Calculated properties

According to r2SCAN+D3(BJ)-ATM, a neutral P-on-In antisite (site 1 of 5) in In5AlP5Sb (space group P3m1) (48-atom cell) has a computed gap between filled and empty levels of 0.000 eV.
According to WC, BaSr2CaS4 (space group Cmmm) has a transverse speed of sound in a polycrystal of 2.991 km/s and an elastic Debye temperature of 329.5 K.